DFT results

compound, symmetry, method, remark, energy relative to the composition-weighted average of BiSb3SeTe5 and BiAs3SeTe5 in their Cm forms [meV atom⁻¹]
monoclinic BiSb2AsSeTe5, Cm, LDA, doubtful: it includes the strain energy of another functional's geometry, 12.61
monoclinic BiSbAs2SeTe5, Cm, LDA, doubtful: it includes the strain energy of another functional's geometry, 20.27